DFT results

r²SCAN ΔSCF on r²SCAN+rVV10 geometries predicts that a C atom (bonded to 3 H and Si; one of 3 alike) of intact adsorbed SiMe3(OMe) on pristine (001) facet of C54-type TiSi2 (surface coverage 0.64 nm⁻²) (remark: not checked against measurements; the thin slab distorts; the surface is metastable, as it has a lower form; at best metastable, as a reacted form is lower; a bond of the surface opens; the hole is probably overscreened in this small cell) has a core-level C 1s binding-energy shift (relative to C bonded to 3 H and Si in gaseous SiMe3(OMe), after adding the adsorbate-free surface's work function) of -1.10 eV and a final-state (screening) part of the C 1s shift (relative to C bonded to 3 H and Si in gaseous SiMe3(OMe), after adding the adsorbate-free surface's work function) of -2.01 eV.
DD-r²SCAN predicts that Mg on Hf's site next to W on Hf's site in monoclinic HfO2 (P21/c) (in its lowest form at each charge) (remark: the supercell may bias an open shell's anisotropy; not checked against measurements) has a lowest of the three principal elastic dipole components, charge -2, Fermi level pinned to the VBM (positive = lattice dilation) of -7.6 eV, an intermediate principal component of the defect elastic dipole in charge state -2, Fermi energy at the valence-band maximum, positive for a defect that expands the host of -2.3 eV and a largest principal elastic dipole component, q = -2, Fermi level referenced to and set at the VBM (positive sign for lattice dilation) of 5.0 eV.
HSE06-D3(BJ)//r²SCAN+rVV10 gives the reaction Y* + 3 F* + 3 Hacac(g) → Y(acac)3(g) + 3 HF(g) at the added Y atom (originally bonded to 6 F) on YF3(010) with a single YF3 unit added (periodic surface cell, 1.66 nm² in area) (remark: r2SCAN+rVV10 missed its lab check on which materials etch) an overall reaction energy per removed atom of 1.88 eV.
r²SCAN+rVV10 predicts that the ligand transfer F* + Zn(CH3)2 → CH3* + ZnF(CH3), which hands CH3 to a top Zn atom (originally bonded to 5 F) on ZnF2(110) surface (periodic surface cell, 1.65 nm² in area) has a C-Zn separation at the saddle point (bond formed in the reaction) of 2.02 Å, a Zn-F separation at the saddle point (bond formed in the reaction) of 2.76 Å, a zinc-carbon distance in the transition-state geometry, for the bond that breaks of 2.26 Å and a lower bound on the imaginary frequency of the transition state of 23 cm^-1.
r²SCAN on HSE06 geometries predicts that a magnesium-vacancy complex in cubic C (Fd-3m) (charge -2, spin 1, about D3d symmetry, nucleus: C with 4 C at 1.53 to 1.55 Å, 2.43 Å from the atom with the most spin, mean of 6 alike) (remark: in a test radical the isotropic part was over 25% off the all-electron value) has a ¹³C isotropic hyperfine parameter a_iso of 7.17 MHz and a ¹³C anisotropic hyperfine parameter b (A∥ = a + 2b) of 1.16 MHz.
HISS gives Ga on Al's site next to a vacancy of N in wurtzite AlN (P63mc) (net spin 0 μB at charge +1 and 1 μB at charge 0) (remark: this method missed its lab check) a trap level E_t − E_v (+/0) of 4.66 eV and a trap depth E_c − E_t (+/0) of 1.96 eV.
RPBE//r²SCAN+rVV10 predicts that the etch reaction NiF2(s) + HBr(g) → NiFBr(g) + HF(g) of bulk NiF2 crystal (P42/mnm) (remark: only r2SCAN+rVV10 has a lab check's verdict) has an overall reaction energy per removed atom of 0.84 eV.
detailed balance with unit sticking on optB88-vdW//rev-vdW-DF2 gives adsorbed CH3OH on Al-terminated Ni2Al3(10-11) (remark: the same calculation in rev-vdW-DF2 missed its lab check on binding energies) a log10 k_des(200 °C) in s⁻¹ of 6.5, a log10 k_des(300 °C) in s⁻¹ of 8.1 and a log10 k_des(400 °C) in s⁻¹ of 9.2.
r2SCAN gives an extra W atom in amorphous HfO2 (charge +1, mean over cells' lowest sites) (remark: this method missed its lab check; a learned potential made the glass; an electronic state is unsure) a nearest-neighbor distance of W of 2.06 Å.
PBEsol ΔSCF on r²SCAN+rVV10 geometries predicts that a C atom (bonded to 3 H and C; one of 4 alike) of intact adsorbed SiH3(NiPr2) on pristine W(110) (surface coverage 0.88 nm⁻²) (remark: not checked against measurements; partly dissociated, with a bond stretched by over 18%; at best metastable, as a reacted form is lower; the hole is probably overscreened in this small cell) has a C 1s binding energy shift with respect to C bound to 3 H and another C in gaseous SiH3(NiPr2) (adsorbate-free surface's work function added) of -0.40 eV.
r²SCAN+rVV10 predicts that the reaction AlCl3(g) → AlCl2* + Cl* (dissociative adsorption; the two halves go to the two atoms of one dimer) at whichever two nearby dimer atoms give the lowest path (bare Si and bare Si) on clean Si(001)-2×1 (2.36 nm² cell) (remark: its k-points omit Γ, so the gap may be too wide; the saddle may be that of another motion) has a calculated energy gap of the thin slab including surface states at the reaction's saddle point of 0.63 eV.
r2SCAN predicts that Ti diffusion along the Σ3 (110) twist grain boundary in bcc Mo (remark: this method missed its lab check) has a total activation energy for diffusion along [1-12] of 4.01 eV, a total activation energy for diffusion along [1-1-1] of 3.72 eV, an activation energy in the easiest direction minus the bulk value of -0.83 eV and a lowest grain-boundary diffusion activation energy relative to bulk, including the segregation energy of -0.68 eV.